First-principles data

| crystal | space group | case | theory | remark | result |
|---|---|---|---|---|---|
| a-InGaZnO4 | - | Ga atom (bonded to 4 O; 3.82 Å from the defect) at an O vacancy (charge +2; the missing O was bonded to 3 In and 1 Zn; nearest metals Zn at 1.7 Å, In at 2.2 Å, In at 2.3 Å, Ga at 3.1 Å and Ga at 3.3 Å) | r²SCAN | such values missed their lab check; a learned potential made the glass; includes a lasting rearrangement of the glass | C_Q (e²qQ/h) of ⁷¹Ga 10.0 MHz; EFG asymmetry parameter η 0.26 |
| zinc-blende AlAs | F-43m | Cl on As's site | r²SCAN | - | Bader charge of the Cl atom in charge state +2 -0.91 e; Bader charge of the Cl atom in charge state 0 -0.97 e |
| gas-phase reaction NbCl5 + H2 → NbHCl4 + HCl | - | - | ωB97M-V//PBE0-D3(BJ) | not checked against measurements | enthalpy of reaction at 298 K 86.0 kJ mol⁻¹; ΔGr at 298 K and 1 bar 75 kJ mol⁻¹; ΔGr at 500 K and 1 bar 67 kJ mol⁻¹; ΔGr at 700 K and 1 bar 60 kJ mol⁻¹ |
| Si(100)-(2×1):H,OH in which every dimer carries one OH and one H and every OH sits on the same side of the row | - | etch step (*Si)2(*SiH)Si(OH) + H2O(g) + H2O(g) → (*Si)(*SiH)Si(OH)2 + *SiH + H2O(g) (H2O breaking the Si-Si back bond, with a second H2O as the proton's relay), 1.18 nm² cell | r²SCAN+rVV10 | not checked against measurements | E_coads of both molecules before reaction (negative if bound) -1.36 eV; overall reaction energy, separated reactants to separated products -0.45 eV; ΔE (separated reactants → separated products, best site) -0.61 eV; ΔE from separated reactants to adsorbed products, prior to desorption -1.00 eV |
| HfZrO4 | Pc | Pt on Hf's site, net spin 1 μB at charge -3 and 0 μB at charge -4 | DD-r²SCAN | it has rearranged away from the named sites; one charge is never the lowest (negative U); one vibration describes it poorly; the host also self-traps holes; such barriers missed their lab check, and real ones can be far lower | ΔEb for h⁺ capture (Marcus), initial charge state -4 1.04 eV |
| gaseous Hf(OSiH2OSiH2Cl)Cl3 | - | - | ωB97X-D3(BJ) | - | μ 4.36 D |
| cubic Cu | No. 225 | Al diffusion via vacancies, on Cu's site, paired with a vacancy of Cu | r²SCAN | this method missed its lab check on differences between solutes | activation energy of diffusion with equilibrium vacancies 1.87 eV; Ea for diffusion at constant cv 0.71 eV |
| the gas-phase ion-pair formation e⁻ + Y(iPr-fmd) → Y⁺ + iPr-fmd⁻ + e⁻ | - | iPr-fmd: N,N'-diisopropylformamidinato | ωB97M-V//ωB97X-D3(BJ) | not checked against measurements; a ground state's spin is unsure; spin-contaminated | Eth (thermochemical, 0 K) 8.78 eV |